Simulation summary

According to RPBE on r2SCAN+rVV10 geometries, an MFM capacitor at V = 0 (film: Pca21 ZrO$_{2}$ (111), both electrodes: Ru (0001)) (6 cation planes thick, hcp Ru strained to fit the film, abrupt single-domain model, polarization counted from cubic fluorite, with 1/2 O removed and 1/2 N added for each outermost cation at its top interface) (remark: not checked against measurements) has a difference between the polarities in the two interfaces' mean electron barrier (polarized up minus down) of -0.16 eV and an energy difference between the polarities (polarized up minus down) of -0.21 J/m².
According to PBEsol on r2SCAN+rVV10 geometries, an MFM capacitor at 0 V (ferroelectric: Pca21 Hf$_{0.5}$Zr$_{0.5}$O$_{2}$ (001), both electrodes: Si-terminated CoSi$_{2}$ (001)) (8 cation planes thick, ordered alloy, fluorite-type CoSi2 strained to fit the film, abrupt single-domain model, polarization counted from cubic fluorite, with 1/2 O removed and 1/2 F added for each outermost cation at its top interface) (remark: not checked against measurements; the electrode is strained by up to 5.1%) has a difference between the polarities in the two interfaces' mean electron barrier (polarized up minus down) of 0.34 eV and an energy difference between the polarities (polarized up minus down) of -0.12 J/m².
According to PBEsol on r2SCAN+rVV10 geometries, a short-circuited Pt(111)/wurtzite Al$_{0.67}$Sc$_{0.33}$N(0001)/Pt(111) capacitor (8 cation planes thick, ordered alloy with zigzag chains of the rarer cation, fcc Pt strained to fit the film, abrupt single-domain model, with Ru in place of the metal of the electrode's first plane at its top interface) (remark: not checked against measurements; an electrode reconstructed) has a difference between the polarities in the two interfaces' mean electron barrier (polarized up minus down) of -0.09 eV and an energy difference between the polarities (polarized up minus down) of 1.36 J/m².
At the PBEsol on r2SCAN+rVV10 geometries level, a shorted capacitor of wurtzite Al0.67Sc0.33N (0001) on Mo(110) and under Ti-ended TiN(111) (8 cation planes thick, ordered alloy with zigzag chains of the rarer cation, bcc Mo and rock-salt TiN strained to fit the film, abrupt single-domain model) (remark: not checked against measurements; the top electrode is strained by up to 5.6%) shows a difference between the polarities in the two interfaces' mean electron barrier (polarized up minus down) of 0.34 eV and an energy difference between the polarities (polarized up minus down) of 0.87 J/m².